Within MACE-MPA-0 (machine-learned potential), ordered LaGe0.5Si0.5 [Pmc2_1] is found to have an E_f of -0.80 eV atom⁻¹.

Within HSE, Hf3In3Al2 [P-62m] is found to have a lowest optical phonon frequency at Γ (imaginary shown as negative) of 77.01 cm-1.

AgCaClSe [R-3m] (biaxial ε∥ = -1.5%, (0001) plane) was studied in r2SCAN+D3(BJ), where its lowest optical phonon frequency at Γ (imaginary shown as negative) equals 51.60 cm-1.

Cu2GeMgSe4 [I-42m] was studied in HSE, where its computed smallest valence-to-conduction band gap at the same k-point equals 1.307 eV and its orientationally averaged effective hole mass (harmonic average) equals 0.349 mₑ.

Within r2SCAN+D3(BJ), Li6LuP4Y [C2/m] is found to have an atomic volume of 15.4 Å³/atom.

InPd7 [I4/mmm] (uniaxial [100] strain of +3%, laterally clamped) was studied in DFT-LDA, where its computed energy band gap equals 0.00 eV.

NiAl3 [P-1] was studied in PET-OMat-S (machine-learned potential), where its atomic volume equals 14.1 Å³/atom.

Within AM05, VPd [Pmma] is found to have a near-Fermi-level density of states (DOS, window half-width ≈ 0.2 eV) of 1.224 states/eV per atom and a mean Fermi speed of 2.731 10⁵ m/s.